Simulation summary

r2SCAN+rVV10 predicts that an unsupported (111) nanosheet of 5 cation layers taken from the cubic P-43m polymorph of ZrO2 (with 2 × (O replaced by 2 F) on each face per 45 Å² cell) (remark: not checked against measurements; the film left that phase as it relaxed, and what it became depends on the search) has an excess stress per surface in the direction of the 7.22 Å cell edge (positive values tensile) of 1.91 N/m, an excess stress per surface transverse to the 7.22 Å cell edge (positive values tensile) of 2.09 N/m and a magnitude of the excess shear stress per face along the 7.22 Å cell edge of 0.16 N/m.